First-principles data

1. YFe2N6 in P6/mmm: GGA-PBEsol (remark: doubtful) energy of formation -0.2 eV per atom
2. trigonal CaH$_{2}$S$_{2}$ in P-3m1: rVV10 energy of formation -1.0 eV per atom
3. hexagonal BiZr$_{2}$N in P6$_{3}$/mmc: SCAN (remark: doubtful: it includes the strain energy of another functional's geometry) energy of formation -1.1 eV per atom
4. hexagonal AlPtCr in P6$_{3}$/mmc: LDA (remark: not the ground state; doubtful: it includes the strain energy of another functional's geometry) energy of formation -0.3 eV per atom
5. TlCuSnTe3 in P21/m: GGA-PBEsol energy of formation -0.1 eV per atom
6. trigonal RuZrSb in P31m: GGA-PBEsol energy of formation -0.6 eV per atom
7. orthorhombic Ni$_{8}$ZrHfAs$_{4}$ in Cmmm: GGA-PBEsol energy of formation -0.6 eV per atom
8. Cr2FeGa in F-43m: RPA@PBEsol (remark: doubtful: it includes the strain energy of another functional's geometry) energy of formation 0.0 eV per atom
9. monoclinic GeTa$_{2}$Se$_{4}$ in C2/m: PET-OMat-S (machine-learned potential) energy of formation -0.6 eV per atom
10. rhombohedral ZnRu$_{4}$Cr$_{3}$ in R-3m: PET-OMat-S (machine-learned potential) energy of formation 0.1 eV per atom
11. K2CdPb in Cmcm: r²SCAN energy of formation -0.3 eV per atom
12. tetragonal InPt$_{5}$Co$_{4}$ in P4/mmm: r²SCAN energy of formation -0.2 eV per atom
13. orthorhombic ordered Ta$_{2.5}$Nb$_{2.5}$Mn in Pmmm: GGA-PBEsol energy of formation 0.0 eV per atom
14. rhombohedral cadmium metastannate: GGA-PBEsol energy of formation -1.5 eV per atom
15. HfCo3Si4 in Pm: SOGGA (remark: doubtful: it includes the strain energy of another functional's geometry) energy of formation -0.6 eV per atom
16. hexagonal SnCoMg$_{2}$ in P6$_{3}$/mmc: HSE (remark: doubtful: it includes the strain energy of another functional's geometry) energy of formation 0.0 eV per atom
17. hexagonal In$_{3}$Cu$_{2}$Ti$_{3}$ in P-62m: GGA-PBEsol energy of formation -0.2 eV per atom
18. tetragonal Hg$_{2}$CdMgTe$_{4}$ in I-42m: HSE energy of formation -0.5 eV per atom
19. tetragonal Cu$_{3}$Lu$_{2}$Y in P4/mmm: mBEEF (remark: doubtful: it includes the strain energy of another functional's geometry) energy of formation -0.3 eV per atom
20. tetragonal ordered In$_{0.5}$Al$_{0.5}$Se in P4/mmm: LDA (remark: doubtful: it includes the strain energy of another functional's geometry) energy of formation -0.4 eV per atom
21. monoclinic ZnSi$_{2}$O$_{5}$ in C2/c: GGA-PBEsol energy of formation -2.4 eV per atom
22. monoclinic As$_{2}$SSe$_{2}$ in C2/m: r2SCAN+D4 energy of formation -0.1 eV per atom
23. monoclinic PbGe$_{6}$S$_{2}$Se$_{5}$ in C2/m: PET-MAD-S 1.6 (machine-learned potential) energy of formation -0.2 eV per atom
24. monoclinic MoRbO$_{3}$Cl in P2$_{1}$/m: revTPSS (remark: doubtful: it includes the strain energy of another functional's geometry) energy of formation -1.8 eV per atom
25. orthorhombic CdZn$_{4}$Sc$_{6}$Si in Cmmm: LDA (remark: doubtful: it includes the strain energy of another functional's geometry) energy of formation -0.4 eV per atom
26. monoclinic ZnNaRbS$_{2}$ in C2/c: GGA-PBEsol energy of formation -1.0 eV per atom
27. B7NP6 in I-4m2: r2SCAN+D3(BJ) (remark: doubtful: it includes the strain energy of another functional's geometry) energy of formation -0.4 eV per atom
28. monoclinic AlAu$_{6}$Y$_{2}$ in C2/m: GGA-PBEsol (remark: doubtful: it relaxed to a cell whose proportions differ from the given one's by over 8%) energy of formation -0.7 eV per atom
29. Ba2SrRhSe6 in Fm-3m: r²SCAN energy of formation -1.2 eV per atom
30. FeAu in P4/mmm: HSE (remark: doubtful: it includes the strain energy of another functional's geometry) energy of formation -0.1 eV per atom
31. Mg3Pb5S8 in R3m: r2SCAN-L (remark: doubtful: it includes the strain energy of another functional's geometry) energy of formation -0.9 eV per atom
32. monoclinic Ir$_{3}$AgNi in Cm: GGA-PBEsol energy of formation 0.2 eV per atom